[LAK on r2SCAN geometries] amorphous multicomponent oxide with In, Ga and Zn cations in a mole ratio of 10:1:1, O atom (bonded to 3 In and 1 Ga; 3.49 Å from the defect) at interstitial H (charge +1; as a hydroxyl; nearest metals Zn at 2.2 Å, In at 2.6 Å, In at 2.7 Å, In at 2.8 Å and In at 2.9 Å) (remark: such values missed their lab check; a learned potential made the glass): NQCC C_Q for ¹⁷O = -1.85 MHz
[r2SCAN on r2SCAN+rVV10 geometries] clean (100) surface of silicon with p(2×2) ordering of buckled dimers, N atom (bonded to 2 C and Sn; N-C 1.45 Å, N-Sn 2.04 Å) of intact adsorbed Sn(NMe2)4, areal coverage of 0.85 per square nanometer (remark: at best metastable, as a reacted form is lower): ground-state Bader charge of N = -1.31 e, final-state Bader charge of N, including the core-hole charge = -1.21 e, number of electrons gained by the adsorbate on core-hole formation from Bader analysis, which overestimates the charge transfer = 0.26
[HSE06 at r2SCAN's lattice] zinc-blende gallium arsenide, complex formed by a hydrogen interstitial and a carbon atom occupying an arsenic lattice site, charge state 0, C_3v symmetry: C–H bond length at the defect (64-site supercell, single k-point) = 1.106 Å
[r²SCAN] Si at a Sc site of the [1-10] Σ3 (112) symmetric tilt grain boundary in ordered L1_2 Al3Sc, on a Sc site at a distance of 0.3 Å from the grain boundary plane, 1 solute atom per 1.64 nm² of boundary (remark: not checked against measurements; the solute relaxes over 1 Å off that site): segregation energy E_seg (zero: solute substituting in bulk Al3Sc, negative: bound) = -1.85 eV
[ωB97M-V/SMD//B3LYP-D4] the third transition state in the aqueous cleavage of the Y-O bond of Y(OH)2(H2O)-OSi(OH)3 (a cluster model of a silicate of Y) by HF, 3 further explicit waters, etchant at 1 mol/L, a path on which the metal first binds the new group; at this point: Y-O breaks: Wiberg index of the scissile Y–O bond to the leaving group = 0.09, intrinsic atomic orbital partial charge on the central yttrium atom = 1.57 e, charge of the departing O atom in the intrinsic atomic orbital basis = -0.93 e
[r2SCAN+rVV10] clean Mo(110), reaction MoOF4 → MoF4* + O* at a full inhibitor layer of butanethiol (bound by BuSH → C4H9S* + ½ H2; 5.9 per nm²), less one molecule per cell,, 1.54 nm² supercell (remark: not checked against measurements; the inhibitors move aside, over an unknown barrier): energy of the adsorbed products relative to the separated reactants = -3.42 eV
[r2SCAN+rVV10] yttrium-doped wurtzite GaN (25% of cation sites), zero pressure, single Ga36Y12N48 SQS realization, uniform (no nucleation or domain walls) switching through the layered hexagonal structure: spontaneous polarization Ps (half the switched charge along c) = 113.0 μC/cm2, average relative displacement of anions and cations on polarization reversal = 1.197 Å, average effective charge carried by an anion during switching = -3.00 e
[harmonic transition-state theory on r2SCAN+rVV10//rev-vdW-DF2] the reaction RuHF4* + H* → RuF4* + H2* on Al-terminated RuAl(100) (remark: the same calculation in rev-vdW-DF2 missed its lab check on barriers): log10 of the forward rate constant in site⁻¹ s⁻¹ at 200 °C and unit coverages = -4.3, log10 of the forward rate constant in site⁻¹ s⁻¹ at 300 °C and unit coverages = -1.3, log10 of the forward rate constant in site⁻¹ s⁻¹ at 400 °C and unit coverages = 0.8, log10 of the reverse rate constant in s⁻¹ at 300 °C, per site at unit coverages = -4.6
[r2SCAN+rVV10] Pd lattice-matched in-plane to an Rh(111) substrate, 3 ML film (remark: the slab's magnetism may be an artefact): work function Φ = 5.38 eV, minimum interatomic distance between the first monolayer and substrate Rh = 2.73 Å, atoms-in-molecules (AIM) charge per atom of the first layer = -0.02 e, abs(ms) per atom in the topmost layer, Hirshfeld partitioning = 0.17 μ_B, d-band center (εd) of the topmost layer relative to EF = -1.97 eV
[HISS] H at an interstitial site near the interface between (001)-oriented silicon and its SiO2 overlayer in model 2, site in a-SiO2 at 5.3 Å from interface no. 1, bound to 1 O in the +1 state and to 1 Si in the -1 state (remark: one site in one model; its depth differs with its charge; the same calculation in HSE06 missed its lab check): U_eff (q = 0) = -0.81 eV
[CCSD(T)//PBE0-D3(BJ)] gas-phase reaction MoCp(CO)2(NO) → MoCp(CO)2 + NO (remark: not checked against measurements; a ground state's spin is unsure): enthalpy of bond dissociation at 298 K = 350.1 kJ mol⁻¹
[LAK on r2SCAN geometries] amorphous Ga2O3, O atom (bonded to 3 Ga; 2.38 Å from the defect) at interstitial H (charge -1; as H on metal; nearest metals Ga at 1.5 Å, Ga at 2.9 Å, Ga at 2.9 Å, Ga at 3.0 Å and Ga at 3.0 Å) (remark: such values missed their lab check; a learned potential made the glass; usually not the lowest form at this charge; includes a lasting rearrangement of the glass): NQCC C_Q for ¹⁷O = 6.15 MHz
[rev-vdW-DF2] the reaction CH3CH2C* → CH3CHC* + H* on Co(0001) (remark: not checked against measurements): ΔEr (each adsorbed species calculated separately) = 0.06 eV
[HSE] IGZO in P2/m, complex formed by a silicon atom occupying a gallium lattice site and a nitrogen atom occupying an oxygen lattice site, Ga and Zn ordered in rows, charge +1, spin 1/2, on the O site with 2 Ga and 2 Zn at a mean 2.03 Å, about C1 symmetry, nucleus: Zn with 3 O at 1.97 to 2.00 Å and 1 N at 2.04 Å, 2.04 Å from the atom with the most spin (remark: the isotropic part lacks core polarization): a_iso(⁶⁷Zn) = -20.1 MHz, ⁶⁷Zn anisotropic hyperfine constant b (A∥ = a + 2b) = -1.07 MHz
[BEEF-vdW on rescaled rev-vdW-DF2 geometries] single Sn_Si defect 3.1 Å beneath the Si-terminated PtSi(011) surface, cell edges b₀ < a₀ < c₀ (remark: the same calculation in rev-vdW-DF2 missed its lab check on pure metals): formation energy of substitutional Sn on the Si site (relative to bulk solid α-Sn and Si) = 0.89 eV, E_seg (vs. equivalent site 5.1 Å deep, negative when this site is preferred) = -0.04 eV
[ωB97M-V//ωB97X-D3(BJ)] gaseous FeI2(CO)3, name: tricarbonyldiiodoiron (remark: not checked against measurements; a ground state's spin is unsure): first vertical ionization energy = 8.57 eV, EA_ad = 3.16 eV